Simulation summary

Ge2LaPd(001) slab [Cmcm, #63], 4.4 Å thin film | r2SCAN+D3(BJ) | mean density of states in a window of roughly ±0.2 eV centred on E_F: 0.790 states/eV per atom
scheelite CaO4W, Sc-on-Ca substitution, 1 of 8 replaced | r2SCAN0 | calculated largest energy gap near the Fermi level: 4.811 eV | calculated energy gap between occupied and unoccupied states: 0.000 eV | net spin magnetic moment per cell: 1 μB | highest spin moment of any atom: 0.213 μB
Al16Rh7Ti6 [Fm-3m, #225], Ni-on-Rh substitution (site 1 of 2), 1 of 7 replaced | r2SCAN+rVV10 | mean density of states in a window of roughly ±0.4 eV centred on E_F: 0.468 states/eV per atom
As2PPd8 [C2/m, #12] | optB88-vdW | calculated band gap: 0.00 eV
Mo6Ta5Zr [Immm, #71] | HSE | mean density of states in a window of roughly ±0.4 eV centred on E_F: 0.787 states/eV per atom
Cr8Co [I4/mmm] | SevenNet-l3i5 (machine-learned potential) | elastic stiffness constant C44: 104.8 GPa | Voigt-Reuss-Hill Poisson ratio ν_VRH: 0.348 | aggregate compressional wave velocity V_P: 6.382 km/s | transverse elastic wave velocity in the polycrystal: 3.084 km/s | Debye temperature Θ_D from the average sound velocity: 456.6 K
O6ScSr2Zr [P21/c, #14] | r²SCAN | minimum interatomic distance: 2.087 Å
Ba3Nb2TiO9 [P-3m1], neutral Ba vacancy (site 1 of 2), 30-atom cell, from the pure elements | r2SCAN-L (remark: doubtful: it includes the strain energy of another functional's geometry) | formation energy: 3.63 eV
Au6CrPd2(001) slab [C2/m, #12], 12.1 Å thin film | GGA-PBEsol (remark: not the ground state) | workfunction: 5.20 eV
BaCdO2(001) slab [Pnma, #62], 11.9 Å thin film | HSE | electron affinity χ: 3.33 eV
Bi2NiO8Pt [P2/m, #10], Sb-on-Bi substitution, 1 of 4 replaced | GGA-PBEsol (remark: doubtful) | ΔE_sub: -1.67 eV
CdHgSSe [P3m1, #156] | PET-OMAD-S (machine-learned potential) | K_0: 54 GPa